Hf2Nb2C3 (C2/m) | PBEsol+DMFT | largest lasting moment of a d shell in the paramagnet 0.030 μB | largest instantaneous moment of a d shell 1.670 μB | mass enhancement of the quasiparticles 1.052
CuZrF6 (I4/m) | r²SCAN | net moment 0.12 μB/atom
MgBe3SeTe3 (R3m) | PBEsol | hole mass (harmonic mean over directions) 0.362 m_e | shear modulus (Hill average) 28.86 GPa | Young's modulus (Hill average) 73.92 GPa | elastic constant C11 102.3 GPa | elastic constant C12 33.98 GPa
Co$_{5}$Al$_{6}$ (Immm, No. 71) | PET-OMat-S (machine-learned potential) | volume 12.5 Å³/atom